{"compound": "SnSi3C2Ge2", "space_group": "Fmm2", "system": "neutral Ge_Si center (site 2 of 2), 32 atoms/cell", "method": "DFT (r2SCAN)", "remark": "doubtful: the cells may differ in a second way, such as a distortion that only some of them made, so their differences needn't come from the stated change", "DOS within ~0.4 eV of E_F [states/eV per atom]": 0.175}
{"compound": "Po2SO3", "space_group": "Pn-3m", "method": "DFT-LDA", "CBM effective mass [m_e]": 0.12}
{"compound": "K5RbP2", "space_group": "P3m1", "method": "PET-OMAD-S (machine-learned potential)", "bulk modulus B [GPa]": 14}
{"compound": "L12 Co3Ti", "system": "Li_Ti center, sublattice concentration 1/8", "method": "DFT (PBEsol)", "DOS within ~0.4 eV of E_F [states/eV per atom]": 1.226, "spin polarization ratio near the Fermi energy [%]": -53.49, "total magnetic moment per cell [μB]": 24.08, "largest local spin magnetic moment μ_spin [μB]": 1.260}